Crystal, Case, Theory, Remark, Result
gaseous ZnCl(OH), name: chloro(hydroxo)zinc, binary-encounter-Bethe (BEB) theory on Hartree-Fock orbitals with an ωB97M-V threshold, not checked against measurements, total ionization cross section at an incident electron energy of 12 eV 0.0620 Å²; total ionization cross section at an incident electron energy of 15 eV 0.818 Å²
gaseous B(vinyl)Cl2, name: dichloro(vinyl)borane, binary-encounter-Bethe (BEB) theory on G0W0 levels//ωB97X-D3(BJ), not checked against measurements, total ionization cross section at an incident electron energy of 12 eV 0.169 Å²; total ionization cross section at an incident electron energy of 15 eV 1.67 Å²; total ionization cross section at an incident electron energy of 20 eV 4.82 Å²; total ionization cross section at an incident electron energy of 30 eV 9.31 Å²; total ionization cross section at an incident electron energy of 50 eV 12.9 Å²; total ionization cross section at an incident electron energy of 70 eV 13.5 Å²
gaseous TaCl4(OSiMe3), name: tetrachloro(trimethylsiloxo)tantalum, binary-encounter-Bethe (BEB) theory on G0W0 levels//ωB97X-D3(BJ), not checked against measurements, total ionization cross section at an incident electron energy of 12 eV 0.504 Å²; total ionization cross section at an incident electron energy of 15 eV 3.99 Å²; total ionization cross section at an incident electron energy of 20 eV 11.9 Å²; total ionization cross section at an incident electron energy of 30 eV 22.4 Å²; total ionization cross section at an incident electron energy of 50 eV 30.5 Å²; total ionization cross section at an incident electron energy of 70 eV 32.0 Å²
gaseous MoF5(SMe), name: pentafluoro(methanethiolato)molybdenum, binary-encounter-Bethe (BEB) theory on G0W0 levels//ωB97X-D3(BJ), not checked against measurements, total ionization cross section at an incident electron energy of 12 eV 0.173 Å²; total ionization cross section at an incident electron energy of 15 eV 0.868 Å²; total ionization cross section at an incident electron energy of 20 eV 3.70 Å²; total ionization cross section at an incident electron energy of 30 eV 8.82 Å²; total ionization cross section at an incident electron energy of 50 eV 13.9 Å²; total ionization cross section at an incident electron energy of 70 eV 15.7 Å²
gaseous Ga(vinyl)3, name: trivinylgallium, binary-encounter-Bethe (BEB) theory on G0W0 levels//ωB97X-D3(BJ), not checked against measurements, total ionization cross section at an incident electron energy of 12 eV 1.18 Å²; total ionization cross section at an incident electron energy of 15 eV 3.37 Å²; total ionization cross section at an incident electron energy of 20 eV 7.53 Å²; total ionization cross section at an incident electron energy of 30 eV 13.4 Å²; total ionization cross section at an incident electron energy of 50 eV 18.0 Å²; total ionization cross section at an incident electron energy of 70 eV 18.9 Å²
gaseous HfCl2(OH)2, name: dichlorodihydroxohafnium, binary-encounter-Bethe (BEB) theory on G0W0 levels//ωB97X-D3(BJ), not checked against measurements, total ionization cross section at an incident electron energy of 12 eV 0.101 Å²; total ionization cross section at an incident electron energy of 15 eV 2.01 Å²; total ionization cross section at an incident electron energy of 20 eV 5.45 Å²; total ionization cross section at an incident electron energy of 30 eV 10.1 Å²; total ionization cross section at an incident electron energy of 50 eV 13.9 Å²; total ionization cross section at an incident electron energy of 70 eV 14.8 Å²
gaseous HfF4(py), name: tetrafluoro(pyridine)hafnium, binary-encounter-Bethe (BEB) theory on G0W0 levels//ωB97X-D3(BJ), not checked against measurements, total ionization cross section at an incident electron energy of 12 eV 0.179 Å²; total ionization cross section at an incident electron energy of 15 eV 1.18 Å²; total ionization cross section at an incident electron energy of 20 eV 5.04 Å²; total ionization cross section at an incident electron energy of 30 eV 11.5 Å²; total ionization cross section at an incident electron energy of 50 eV 17.8 Å²; total ionization cross section at an incident electron energy of 70 eV 20.0 Å²
gaseous SiH(OMe)3, name: trimethoxysilane, binary-encounter-Bethe (BEB) theory on G0W0 levels//ωB97X-D3(BJ), not checked against measurements, total ionization cross section at an incident electron energy of 12 eV 0.213 Å²; total ionization cross section at an incident electron energy of 15 eV 1.53 Å²; total ionization cross section at an incident electron energy of 20 eV 5.01 Å²; total ionization cross section at an incident electron energy of 30 eV 10.6 Å²; total ionization cross section at an incident electron energy of 50 eV 15.7 Å²; total ionization cross section at an incident electron energy of 70 eV 17.0 Å²
gaseous BCl3(PH3), name: trichloro(phosphine)boron, binary-encounter-Bethe (BEB) theory on G0W0 levels//ωB97X-D3(BJ), not checked against measurements, total ionization cross section at an incident electron energy of 12 eV 0.539 Å²; total ionization cross section at an incident electron energy of 15 eV 2.78 Å²; total ionization cross section at an incident electron energy of 20 eV 6.98 Å²; total ionization cross section at an incident electron energy of 30 eV 12.6 Å²; total ionization cross section at an incident electron energy of 50 eV 16.8 Å²; total ionization cross section at an incident electron energy of 70 eV 17.3 Å²
gaseous WH2Cl4, name: tetrachlorodihydridotungsten, binary-encounter-Bethe (BEB) theory on G0W0 levels//ωB97X-D3(BJ), not checked against measurements, total ionization cross section at an incident electron energy of 12 eV 0.314 Å²; total ionization cross section at an incident electron energy of 15 eV 2.66 Å²; total ionization cross section at an incident electron energy of 20 eV 7.70 Å²; total ionization cross section at an incident electron energy of 30 eV 14.1 Å²; total ionization cross section at an incident electron energy of 50 eV 18.8 Å²; total ionization cross section at an incident electron energy of 70 eV 19.5 Å²